Compound & Space group & Functional & Heat of formation [eV/atom] \\
\hline
FeCo7 & P-6m2, No. 187 & r2SCAN & 0.0 \\